First-principles data

amorphous SiO2 with 4.1 OH per nm², tetrakis(dimethylamido)hafnium adsorbed on a full inhibitor layer of benzotriazole (bound by benzotriazole + OH* → C6H4N3* + H2O; 2.1 per nm²), less one molecule per cell,, 1.45 nm² cell by HSE06-D3(BJ)//r2SCAN+rVV10 (remark: not checked against measurements; one patch of a glass that a learned potential made; the reference layer relaxed to a lower form; the slab has a lower form) → molecular adsorption energy (negative if bound) -0.85 eV